First-principles data

Crystal & Symmetry & Method & Lattice constant a [Å] & expt. \\
\hline
spinel Sn₃N₄ & Fd-3m, no. 227 & vdW-DF2 & 9.347 & a = 9.037 Å (γ, spinel) \\